{"compound": "La4Au5Ge2", "space_group": "P2/m, monoclinic", "method": "DFT-r2SCAN", "CIE 1976 lightness": 77, "CIELAB a*": 0.00, "CIELAB b*": 7, "CIELAB chroma C*": 7}
{"compound": "CdScNpO6", "space_group": "P-31c, trigonal", "method": "DFT-r2SCAN", "energy separation ΔE to the next valence band [eV]": 0.00}
{"compound": "SrPd6Al12", "space_group": "R-3m, rhombohedral", "method": "DFT-r2SCAN", "worst-axis ρ_0λ [×10⁻¹⁶ Ω m²]": 57.5}
{"compound": "Ge3(BF4)F5", "space_group": "P2_1/c, monoclinic", "method": "r2SCAN+SOC", "VB spin splitting [meV]": 0.00, "valence-band spin-splitting strength α_v [eV Å]": 0.00, "conduction band spin-splitting energy [meV]": 0.00, "spin-splitting coefficient α for conduction electrons [eV Å]": 0.00}
{"compound": "BaCaRh2N2", "space_group": "P-4m2", "method": "DFT-r2SCAN", "average partial charge on barium by Bader partitioning [e]": 1.33, "average partial charge on calcium by Bader partitioning [e]": 1.46, "average partial charge on rhodium by Bader partitioning [e]": -0.11, "average partial charge on nitrogen by Bader partitioning [e]": -1.29}
{"compound": "Sr2CoFeO6", "space_group": "Cmmm, orthorhombic", "method": "r2SCAN+U", "imaginary part of the interband dielectric function at 0.5 eV": 13, "imaginary part of the interband dielectric function at 0.75 eV": 7.1, "imaginary part of the interband dielectric function at 1 eV": 8.6, "imaginary part of the interband dielectric function at 1.25 eV": 11, "imaginary part of the interband dielectric function at 1.5 eV": 8.4, "imaginary part of the interband dielectric function at 2 eV": 8.6}
{"compound": "Cr2TiTe4", "space_group": "Cm, monoclinic", "method": "DFT-r2SCAN", "net spin moment [μ_B/atom]": 1.1}
{"compound": "Hf2FeIr", "space_group": "Fm-3m, cubic", "method": "DFT-r2SCAN", "shear modulus μ [GPa]": 74.8, "Young's modulus [GPa]": 198, "Poisson's ratio (μ)": 0.32, "volumetric mass density [g/cc]": 15, "modulus of hydrostatic compression [GPa]": 187, "universal anisotropy factor A_U": 0.02}